Computed values

Calculations on SnGeSiO6 (space group #149) with r²SCAN (remark: signs depend on the cell's orientation) yield a Pockels coefficient r22 of -0.08 pm/V and a Pockels coefficient r41 of -0.05 pm/V.